DFT results

Calculations on CuAu-ordered InGaSb2 (+2% (001) biaxial strain) with GGA-PBEsol yield an energy relative to the unstrained cell of 4.803 meV/atom and a mean in-plane stress, positive in tension of 1.224 GPa.